{"formula": "monoclinic Ga2AlAu3Se6", "sg": "C2/m", "xc": "rMS-RPBEl", "remark": "doubtful: the cells may differ in a second way, such as a distortion that only some of them made, so their differences needn't come from the stated change", "mixing energy relative to AuAlSe2 and AuGaSe2 in the R-3m structure [meV/atom]": 1.264}